## ZrMnNi4 [F-43m, cubic]
r2SCAN results
volume scaling exponent of the magnetic moment: 0.50
modulus of hydrostatic compression: 181 GPa

## Cu2PO4 [P-1, triclinic]
r2SCAN results
volume scaling exponent of the magnetic moment: 0.18
modulus of hydrostatic compression: 76.2 GPa